Calculated properties

GaCuI$_3$Br (No. 1) / r2SCAN+rVV10 / electron mass 5° off the [1$\bar{1}$0] direction: 0.64 mₑ / electron mass 6° off the [110] direction: 0.84 mₑ / effective mass of electrons along the ab-plane normal: 1.5 mₑ
TlLi$_2$CsCl$_6$ (No. 8) / r2SCAN+rVV10 / calculated band gap E$_g$: 2.47 eV
Na(H2SO4)3(HSO4) (P1) / r2SCAN+rVV10 / energy above the convex hull: 0.0 meV atom⁻¹ / E$_{coh}$: 4.03 eV atom⁻¹ / ρ: 2.28 g cm⁻³
BiBa$_2$SbS$_5$ (No. 36) / r2SCAN+rVV10 shifted to the HSE06 gap / long-wavelength refractive index: 2.92 / ε$_{inf}$: 8.54 / RI at 589 nm: 3.76 / zero-frequency electronic birefringence Δn(0): 0.144 / birefringence at a wavelength of 589 nm: 0.415 / direct-transition absorption onset at α = 1 × 10⁴ cm⁻¹: 1.73 eV